PBEsol+DMFT predicts that Mo3Ti2S5Se5 (Cm) has a highest long-lived on-site d-electron moment in the paramagnetic (PM) phase of 0.215 Bohr magnetons, a maximum instantaneous local moment of a d shell of 1.790 Bohr magnetons and a mass enhancement m*/m of 1.135.

PBEsol+DMFT predicts that LiLa2MoO6 (P2_1/c) has a highest long-lived on-site d-electron moment in the paramagnetic (PM) phase of 0.812 Bohr magnetons and a maximum instantaneous local moment of a d shell of 1.624 Bohr magnetons.

PBEsol+DMFT predicts that NbNiSi (P4/nmm) has a highest long-lived on-site d-electron moment in the paramagnetic (PM) phase of 0.100 Bohr magnetons, a maximum instantaneous local moment of a d shell of 1.721 Bohr magnetons and a mass enhancement m*/m of 1.235.

PBEsol+DMFT predicts that Hf4Ni3P8 (P-4m2) has a highest long-lived on-site d-electron moment in the paramagnetic (PM) phase of 0.054 Bohr magnetons and a maximum instantaneous local moment of a d shell of 0.978 Bohr magnetons.

PBEsol+DMFT gives the (100) face of stannite Cu2FeSnS4 (5.4 Å thin film) (remark: not the ground state) a highest long-lived on-site d-electron moment in the paramagnetic (PM) phase of 2.625 Bohr magnetons and a maximum instantaneous local moment of a d shell of 2.875 Bohr magnetons.

PBEsol+DMFT gives a substitutional Fe impurity at the Nb site (4-fold site) in Nb3Si2 (P4/mbm) (x_Fe = 8.33%) a highest long-lived on-site d-electron moment in the paramagnetic (PM) phase of 1.903 Bohr magnetons and a maximum instantaneous local moment of a d shell of 2.388 Bohr magnetons.

PBEsol+DMFT gives Cu substituting for V in Ta2VO6 (P42/mnm) (1 in 4) (remark: not the ground state) a highest long-lived on-site d-electron moment in the paramagnetic (PM) phase of 2.901 Bohr magnetons and a maximum instantaneous local moment of a d shell of 3.007 Bohr magnetons.

PBEsol+DMFT gives a substitutional Fe impurity at the Si site in B20 CoSi (P2_13) (sublattice concentration 1/16) a highest long-lived on-site d-electron moment in the paramagnetic (PM) phase of 2.538 Bohr magnetons and a maximum instantaneous local moment of a d shell of 2.759 Bohr magnetons.

PBEsol+DMFT gives the (110) face of Co2ZnAl3 (P4/mmm) (8.1 Å thin film) a highest long-lived on-site d-electron moment in the paramagnetic (PM) phase of 0.475 Bohr magnetons, a maximum instantaneous local moment of a d shell of 1.402 Bohr magnetons and a mass enhancement m*/m of 1.698.

PBEsol+DMFT gives the (110) surface of Zr4CrZn3 (P4/mmm) (4.6 Å film) a highest long-lived on-site d-electron moment in the paramagnetic (PM) phase of 0.786 Bohr magnetons, a maximum instantaneous local moment of a d shell of 2.225 Bohr magnetons and a mass enhancement m*/m of 1.171.

PBEsol+DMFT gives Mg2InCr3S8 (R-3m) (remark: not the ground state) a highest long-lived on-site d-electron moment in the paramagnetic (PM) phase of 3.140 Bohr magnetons and a maximum instantaneous local moment of a d shell of 3.340 Bohr magnetons.

PBEsol+DMFT predicts that Sb substituting for Bi in BaMn2Bi2 (I4/mmm) (1 in 10) (remark: not the ground state) has a highest long-lived on-site d-electron moment in the paramagnetic (PM) phase of 3.943 Bohr magnetons and a maximum instantaneous local moment of a d shell of 4.017 Bohr magnetons.

PBEsol+DMFT predicts that the (11-20) face of Cr4AuGaC2 (P-6m2) (4.3 Å thin film) has a highest long-lived on-site d-electron moment in the paramagnetic (PM) phase of 1.356 Bohr magnetons, a maximum instantaneous local moment of a d shell of 2.368 Bohr magnetons and a mass enhancement m*/m of 2.089.

PBEsol+DMFT predicts that the (001) face of Mn2Ni4Zn3 (C2/m) (7.4 Å thin film) has a highest long-lived on-site d-electron moment in the paramagnetic (PM) phase of 3.297 Bohr magnetons and a maximum instantaneous local moment of a d shell of 3.477 Bohr magnetons.

PBEsol+DMFT gives Ba3MgFe2O9 (P-3m1) a highest long-lived on-site d-electron moment in the paramagnetic (PM) phase of 2.891 Bohr magnetons and a maximum instantaneous local moment of a d shell of 3.156 Bohr magnetons.

PBEsol+DMFT predicts that a sheet of CrSeBr (Pmmn) (2 layers thick) has a highest long-lived on-site d-electron moment in the paramagnetic (PM) phase of 3.289 Bohr magnetons and a maximum instantaneous local moment of a d shell of 3.479 Bohr magnetons.

PBEsol+DMFT gives Fe2Co2Al7 (C2/m) a highest long-lived on-site d-electron moment in the paramagnetic (PM) phase of 0.685 Bohr magnetons, a maximum instantaneous local moment of a d shell of 1.791 Bohr magnetons and a mass enhancement m*/m of 1.741.

PBEsol+DMFT gives LaYFe2CGe2 (Cm) a highest long-lived on-site d-electron moment in the paramagnetic (PM) phase of 0.230 Bohr magnetons and a maximum instantaneous local moment of a d shell of 1.764 Bohr magnetons.

PBEsol+DMFT predicts that CrMnSb2O8 (Cmmm) (remark: not the ground state) has a highest long-lived on-site d-electron moment in the paramagnetic (PM) phase of 3.882 Bohr magnetons and a maximum instantaneous local moment of a d shell of 3.954 Bohr magnetons.

PBEsol+DMFT gives Zn substituting for Mn in Mn2FeCo (I4/mmm) (1 in 16) a highest long-lived on-site d-electron moment in the paramagnetic (PM) phase of 1.297 Bohr magnetons and a maximum instantaneous local moment of a d shell of 2.388 Bohr magnetons.

PBEsol+DMFT predicts that the neutral Co vacancy (16-fold site) in NbCo5 (F-43m) (24 atoms/cell) has a highest long-lived on-site d-electron moment in the paramagnetic (PM) phase of 1.309 Bohr magnetons and a maximum instantaneous local moment of a d shell of 1.755 Bohr magnetons.

PBEsol+DMFT predicts that TiPtAl2 (P4/mmm) has a highest long-lived on-site d-electron moment in the paramagnetic (PM) phase of 0.162 Bohr magnetons, a maximum instantaneous local moment of a d shell of 1.629 Bohr magnetons and a mass enhancement m*/m of 1.134.

PBEsol+DMFT predicts that the (111) face of Ti6Ga2C (Fm-3m) (9.4 Å thin film) has a highest long-lived on-site d-electron moment in the paramagnetic (PM) phase of 0.368 Bohr magnetons, a maximum instantaneous local moment of a d shell of 1.643 Bohr magnetons and a mass enhancement m*/m of 1.289.

PBEsol+DMFT gives WRu2Al (P4/mmm) a highest long-lived on-site d-electron moment in the paramagnetic (PM) phase of 0.050 Bohr magnetons, a maximum instantaneous local moment of a d shell of 1.462 Bohr magnetons and a mass enhancement m*/m of 1.073.

PBEsol+DMFT gives CuSeO4 (P-1) a highest long-lived on-site d-electron moment in the paramagnetic (PM) phase of 0.864 Bohr magnetons and a maximum instantaneous local moment of a d shell of 0.945 Bohr magnetons.

PBEsol+DMFT gives a substitutional Ag impurity at the Ta site in NiTa2O6 (P4_2/mnm) (x_Ag = 12.5%) a highest long-lived on-site d-electron moment in the paramagnetic (PM) phase of 1.839 Bohr magnetons and a maximum instantaneous local moment of a d shell of 1.885 Bohr magnetons.

PBEsol+DMFT gives the (110) surface of RhCo (I41/amd) (10.2 Å film) a highest long-lived on-site d-electron moment in the paramagnetic (PM) phase of 1.490 Bohr magnetons, a maximum instantaneous local moment of a d shell of 1.878 Bohr magnetons and a mass enhancement m*/m of 2.670.

PBEsol+DMFT gives the (100) face of NbNiAs (Pnma) (9.4 Å thin film) a highest long-lived on-site d-electron moment in the paramagnetic (PM) phase of 0.176 Bohr magnetons, a maximum instantaneous local moment of a d shell of 1.793 Bohr magnetons and a mass enhancement m*/m of 1.226.

PBEsol+DMFT predicts that BaIrRhCu (R3m) has a highest long-lived on-site d-electron moment in the paramagnetic (PM) phase of 0.223 Bohr magnetons, a maximum instantaneous local moment of a d shell of 1.173 Bohr magnetons and a mass enhancement m*/m of 1.147.

PBEsol+DMFT gives a substitutional Bi impurity at the Si site (site 3 of 3) in Fe11Si5 (Pm-3m) (x_Bi = 10%) a highest long-lived on-site d-electron moment in the paramagnetic (PM) phase of 2.375 Bohr magnetons and a maximum instantaneous local moment of a d shell of 2.621 Bohr magnetons.

PBEsol+DMFT gives a substitutional Mn impurity at the Cr site in CrCo7 (Fm-3m) (sublattice concentration 1/4) a highest long-lived on-site d-electron moment in the paramagnetic (PM) phase of 3.222 Bohr magnetons and a maximum instantaneous local moment of a d shell of 3.467 Bohr magnetons.

PBEsol+DMFT predicts that Sc2ZrCo3 (P4/mmm) has a highest long-lived on-site d-electron moment in the paramagnetic (PM) phase of 0.366 Bohr magnetons and a maximum instantaneous local moment of a d shell of 1.468 Bohr magnetons.